{"compound": "an O vacancy with 2 N in place of 2 O beside it near the interface of amorphous ZrO2 on amorphous Al2O3", "system": "0.1 Å into the amorphous Al2O3 from interface 1", "method": "HSE06", "remark": "one site in one model; involves a charge at which two N have bonded as N2 or its anion; a nearby site is lower; a lower state of another sort isn't counted; includes a wider rearrangement of the stack; an unsure charge correction; this method missed its lab check", "transition level above valence band of amorphous ZrO2 (+6/+4) [eV]": 2.19}